Calculated properties

r2SCAN and r2SCAN+rVV10 gives LuSBr [Pmmn] a total (electronic + ionic) dielectric constant of 9.6.